Calculations on the (10-1) surface of Ba2LaInSe4 [P2/m] (ending in half a plane of BaIn over Se, from the bulk band edges) with HSE yield an E_vac − E_VBM of 3.59 eV.
With HSE, we obtain for Li on Zn's site in AgCuZnSnTe4 [I-4] a (0/−) acceptor level above the valence band of 0.06 eV and a (0/−) acceptor level below the conduction band of 0.38 eV.
Calculations on a silicon-on-copper antisite in Cu1 La3 Se7 Si1 [P63] with HSE yield a (3+/2+) triple donor level above the valence band of 0.35 eV, a (3+/2+) triple donor level below the conduction band of 1.92 eV, a (2+/+) double donor level above the valence band of 0.95 eV and a (2+/+) double donor level below the conduction band of 1.32 eV.
With r²SCAN, we obtain for the (010) S2 Ta3 surface [Aem2] (outermost layer S, subsurface Ta) a γ_surf of 0.22 J/m^2.
Calculations on an isolated Mn impurity in Nb3 S6 V1 [P6322] with r²SCAN (remark: it replaces V; with a chemical potential of -2.85 eV for the replaced atom) yield a solution energy E_sol (elemental solute reference) of -2.04 eV.
With r²SCAN, we obtain for the (110) surface of Al2SiO [I-42d] (ending in Al over SiO) a γ_surf of 0.74 J/m^2.
Calculations on nickel incorporated on the tin sublattice in Ag2 Cd1 S3 Se1 Sn1 [Cm] (in the growth regime where the defect forms most readily) with r2SCAN+rVV10 with HSE06 band edges (remark: further charges may be stable) yield a midgap formation energy of 1.77 eV.
Calculations on Mg vacancy in MgCdTe2 [Cm] (site 2a at 0.25 0 0.75) with r2SCAN+rVV10 with HSE06 band edges (remark: further charges may be stable) yield a no. of unpaired e⁻ (charge +2) of 0.00, a no. of unpaired e⁻ (charge -1) of 1 and a no. of unpaired e⁻ (charge -2) of 0.00.